Computed values

Q: What does r²SCAN give for Ce5SmN6 (C2/m)?
A: The energy of formation is -1.71 eV per atom.

Q: What does r2SCAN+rVV10 give for Y6Bi2SbTe3 (C2/m)?
A: The elastic constant (C44) is 69.2 GPa, the elastic constant (C55) is 29.9 GPa, the elastic constant (C66) is 25.8 GPa, the elastic constant (C15) is 19.4 GPa, the elastic constant (C25) is -10.0 GPa and the elastic constant (C35) is -7.9 GPa.

Q: What does r²SCAN give for YCuGa2Al (I-4m2)?
A: The interband ε2 (0.5 eV) is 45, the interband ε2 (0.75 eV) is 32, the interband ε2 (1 eV) is 30, the interband ε2 (1.25 eV) is 25, the interband ε2 (1.5 eV) is 25 and the interband ε2 (2 eV) is 21.

Q: What does r²SCAN give for TaNi4Ga (C2/m)?
A: The states at Fermi level with spin-orbit coupling is 0.43 per eV per atom.

Task: estimate the r²SCAN result for SrMnAl3 (Pm-3m).
Answer: net moment 0.00 μB per atom

Q: What does r²SCAN give for Ca4RhAg2 (R-3m)?
A: The volume is 26.5 Å³ per atom.

Task: estimate the r²SCAN result for Heusler Ru2HfSn.
Answer: elastic constant (C11) 382 GPa, elastic constant (C12) 136 GPa and elastic constant (C44) 122 GPa

Q: What does r2SCAN+rVV10 give for BaSbI (Cmcm)?
A: The reflectance (450 nm) is 18 %, the reflectance (550 nm) is 27 %, the reflectance (633 nm) is 59 % and the reflectance (650 nm) is 61 %.

Task: estimate the r2SCAN+rVV10 result for InMo3Te3 (P63/m).
Answer: permittivity at 633 nm (ε1) 22 and permittivity at 633 nm (ε2) 18

Q: What does r2SCAN+rVV10 give for CaLaAgTeSe2 (Cmcm)?
A: The volume is 28.5 Å³ per atom.

Q: What does r2SCAN+rVV10 give for C14H14AgN5O3 (P2/c) (remark: elastically unstable)?
A: The elastic constant (C11) is 33.3 GPa, the elastic constant (C12) is 16.8 GPa, the elastic constant (C13) is 18.4 GPa, the elastic constant (C22) is 18.5 GPa, the elastic constant (C23) is 8.2 GPa and the elastic constant (C33) is 30.9 GPa.

Task: estimate the r2SCAN+rVV10 result for C10H17N3PbS2 (P-1).
Answer: electron mass (at 7° from [1−1−1]) 0.49 m_e, electron mass (at 20° from [11−1]) 1.6 m_e and electron mass (at 7° from [1−11]) 1.9 m_e

Q: What does r2SCAN+U give for Mg2SnVO6 (P1)?
A: The electrons per atom (filled shells, O 2p) is 5.2 and the band centre from the valence band top (filled shells, O 2p) is -3.41 eV.

Task: estimate the r²SCAN result for Pd6Cu3Sn (P21/m).
Answer: mean Bader charge (Pd) -0.27 e, mean Bader charge (Cu) 0.25 e and mean Bader charge (Sn) 0.86 e

Q: What does r2SCAN+U give for Li2CuCoF6 (P21/c)?
A: The mean Bader basin volume (Li) is 3.1 Å³, the mean Bader basin volume (Cu) is 9.2 Å³, the mean Bader basin volume (Co) is 9.1 Å³ and the mean Bader basin volume (F) is 13.0 Å³.

Q: What does r²SCAN give for Cr5As (C2/m)?
A: The mean Bader charge (Cr) is 0.23 e and the mean Bader charge (As) is -1.16 e.

Q: What does r²SCAN give for Ca2In5Sn (Pbam)?
A: The absorption of a small sphere in water (400 to 700 nm) is 10 μm²/μm³ and the absorption of a small sphere in water (700 to 1350 nm) is 1.9 μm²/μm³.

Q: What does r²SCAN give for Ni3Pt (Pnma)?
A: The nearest neighbours (Ni–Pt) is 2.50 Å and the nearest neighbours (Ni–Ni) is 2.53 Å.

Q: What does r²SCAN give for Mg6Rh5Au (Cmmm)?
A: The colour CIELAB (L*) is 82, the colour CIELAB (a*) is 0.00, the colour CIELAB (b*) is 6 and the colour CIELAB (C*) is 6.

Task: estimate the r²SCAN result for Na2Cr2TiSe6 (C2/m).
Answer: hole mass (along b) 0.63 m_e, hole mass (along a) 0.65 m_e and hole mass (normal to the ab plane) 16 m_e

Q: What does r2SCAN+rVV10 give for Ba3V2Se8 (R-3m)?
A: The hole mass (in the ab plane) is 0.34 m_e.

Task: estimate the r²SCAN result for Pd7Sn3 (C2/m).
Answer: mean interband ε2 from 800 to 2500 nm 33

Q: What does r2SCAN+rVV10 give for Sr2NiCuSb2 (P-6m2)?
A: The plasma frequency is 3.05 eV, the rms Fermi velocity is 4.37 ×10⁵ m/s, the resistivity times mean free path is 27.7 ×10⁻¹⁶ Ω m², the lowest plasma frequency is 0.60 eV, the highest plasma frequency is 3.72 eV and the resistivity times mean free path along best axis is 19.6 ×10⁻¹⁶ Ω m².

Q: What does r²SCAN give for ScCo3Ga2 (P6/mmm)?
A: The electrons per atom (filled shells, Ga 4p) is 2.6 and the band centre from the Fermi level (filled shells, Ga 4p) is -3.79 eV.